Computed values

formula  symmetry  system  method  remark  result
bare Mo(110) surface  -  reaction MoO2Br2 → MoO2Br* + Br* at a full inhibitor layer of (dimethylamino)trimethylsilane (bound by SiMe3(NMe2) → SiC5H14N* + ½ H2; 2.0 per nm²), 1.54 nm² supercell  optB88-vdW//r²SCAN+rVV10  not checked against measurements; other bonds change too; the inhibitors move aside, over an unknown barrier  ΔE, separated reactants → adsorbed products -4.49 eV
a bilayer of α-In2Se3-type Ga2S3 (fourfold side up) on α-In2Se3-type Ga2S3 (fourfold side down) in AbBcA CaBbC stacking  -  sites lettered from the bottom, anions in capitals  rev-vdW-DF2  not checked against measurements  interlayer shear mode of rigid layers 14.6 cm-1; interlayer breathing frequency ω_LB in the rigid-layer model 29.2 cm-1
α-quartz silica  P3221  complex formed by P replacing Si and P replacing Si, charge +1, spin 1/2, about C1 symmetry, nucleus: O with 1 P at 1.56 Å and 1 Si at 1.65 Å, 1.56 Å from the atom with the most spin  DFT-HSE06  this charge is never the stable one  oxygen-17 hyperfine interaction tensor eigenvalue closest to zero -20.6 MHz; ¹⁷O A-tensor eigenvalue of intermediate magnitude -21.2 MHz; largest-magnitude principal value of the ¹⁷O hyperfine tensor -43.9 MHz; core-polarization contribution to the ¹⁷O isotropic hyperfine coupling constant 5.31 MHz
the gas-phase reaction Al(CH3CH(CH3)O)(CH3)2 + Si(NH2)4 → Al(CH3)2(NH2) + Si(NH2)3(OCH(CH3)2)  -  second reactant: a molecular model of an amino group; surface modeled: silicon nitride  r²SCAN-D4//ωB97X-D3(BJ)  not checked against measurements; the pair has a much lower bound form, so the molecule may stay on the site instead  heat of reaction ΔH at 298 K -3.9 kJ mol⁻¹
oxygen-doped wurtzite Ga0.75Sc0.25N (6.25% of the anion sites) with 2.08% compensating cation vacancies  -  zero pressure, one Ga35Sc12N45O3 SQS  DFT (LDA)  not checked against measurements  static dielectric constant in the c-plane, strain-clamped 10.42; static dielectric constant along c at fixed strain 13.14
Ni(CO)2 on Si-terminated NiSi2(111)  -  -  rev-vdW-DF2  -  sum of net atomic Bader charges over the adsorbate -0.21 e; adsorption-induced work function shift Δφ for a surface area of 1.15 nm² per adsorbate 0.26 eV; highest harmonic vibrational frequency of the adsorbate 2008 cm-1
gaseous WClBr4  -  name: tetrabromochlorotungsten  ωB97X-D3(BJ)  -  minimum Hirshfeld spin population on any Br atom 0.04; highest Hirshfeld-partitioned spin population at a single Br center 0.07
a-In–Ga–Zn–O with cation ratio In:Ga:Zn = 2:2:1  -  O atom (bonded to 3 Ga at 1.84 to 1.89 Å), quenched sample no. 6, free of defects  DFT-r2SCAN  such values missed their lab check; a learned potential made the glass  C_Q(¹⁷O) 4.67 MHz; EFG tensor asymmetry 0.18
glassy GeS2  -  one He atom, at the minimum-energy site of one simulation cell, centre 3.64 Å from the closest atom of the guest-free glass, closest contact He···S = 3.65 Å  PBE0-D3(BJ) on r²SCAN+rVV10 geometries  not checked against measurements; a learned potential made the glass  energy of solution from the gas phase (negative if energetically favourable) -0.05 eV
gaseous MnCl(CO)4⁺  -  sextet, cation of: tetracarbonylchloromanganese  ωB97X-D3(BJ)  -  d(Mn–Cl) 2.182 Å; shortest center-to-ligand Mn-C distance 2.357 Å; maximum centre-to-ligand Mn–C distance 2.446 Å; minimum bond angle θ(C–Mn–C) 88 deg; largest ∠C–Mn–C 170 deg; smallest angle between Mn–C and Mn–Cl bonds at the same Mn atom 95 deg
(11-28) symmetric tilt boundary about the [1-100] axis in hexagonal close-packed Zr  -  -  RPBE  the same calculation in r2SCAN missed its lab check; may depend on the cell's size; the boundary is a wide layer  grain boundary energy per unit area 0.628 J/m^2
aqueous cleavage of the Si-O bond of Si(C3H7)(OH)2-OSiH3 (a cluster model of a low-k film or a silane's monolayer) by water  -  +3 explicit H2O, pure H2O, associative  r²SCAN-D4/SMD//B3LYP-D4  this method missed its lab check  ΔG of the reactant complex vs. separated reactants (25 °C) 8.7 kJ mol⁻¹; G(adduct intermediate) − G(separated reactants) at 25 °C 95.4 kJ mol⁻¹; G_rel of the second TS (Si–O bond rupture with 2 H transfers, 25 °C, isolated reactants = 0) 99.8 kJ mol⁻¹; Gibbs energy ΔG of the post-reactive complex relative to the reactants at infinite separation (25 °C) 19.4 kJ mol⁻¹